aminated monoclinic HfO2(001) with surface densities of 3.8 bridging NH2/nm² and 3.8 bridging OH/nm², band of the rock of CH3 bonded to Si (the 3rd highest in wavenumber of 3 such; one mode per cell) at the reacting site after the step N-H* + SiMe3(NMe2) → N-SiMe3* + HNMe2, 1.1 nm² cell; rev-vdW-DF2 (remark: such values missed their lab check in r2SCAN+rVV10; the product may have lower forms); harmonic frequency ω: 655 cm⁻¹
(101)-oriented alpha-cristobalite SiO2 with 4.9 Q3 Si-OH surface sites per nm², band of the O-H stretch of weakly hydrogen-bonded OH bonded to Si (the lower in wavenumber of 2 such; one mode per cell) at the reacting site before the step O-H* + Ru(EtCp)(dmpd) → O-Ru(dmpd)* + EtCpH (dmpd = 2,4-dimethylpentadienyl), 1.6 nm² cell; rev-vdW-DF2 (remark: such values missed their lab check in r2SCAN+rVV10); harmonic frequency ω: 3540 cm⁻¹